Computed values

According to r²SCAN, Ti4Mo3 (Cm) has a C46 of 5.9 GPa.
According to r²SCAN, cubic MgCoRhGa (F-43m) has a C11 of 212 GPa, a C12 of 98.9 GPa and a C44 of 100 GPa.
At the r²SCAN level, cubic Yb4Mg4Fe3H22 (P-43m) shows a C11 of 138 GPa, a C12 of 38.2 GPa and a C44 of 52.1 GPa.
At the r2SCAN+U level, Co2F5 (Cc) shows a C11 of 57.5 GPa, a C12 of 45.5 GPa, a C13 of 40.2 GPa, a C22 of 138 GPa, a C23 of 59.5 GPa and a C33 of 130 GPa.
According to r2SCAN+rVV10, C4H7CuNO5 (P21/c) has a C46 of -3.9 GPa.
At the r2SCAN+U level, monoclinic Mn2VO5 (C2/c) shows a C44 of 49.3 GPa, a C55 of 63.0 GPa, a C66 of 58.9 GPa, a C15 of 2.0 GPa, a C25 of 5.1 GPa and a C35 of -5.7 GPa.
According to r2SCAN+rVV10, triclinic C9H10N2O5 (P-1) has a C24 of 0.2 GPa, a C25 of 0.7 GPa, a C26 of -3.5 GPa, a C34 of -15.4 GPa, a C35 of -4.4 GPa and a C36 of 1.6 GPa.
According to r2SCAN+rVV10, hexagonal La2NiSb2 (P63/mmc) has a C11 of 118 GPa, a C12 of 64.5 GPa, a C13 of 53.1 GPa, a C33 of 103 GPa and a C44 of 50.6 GPa.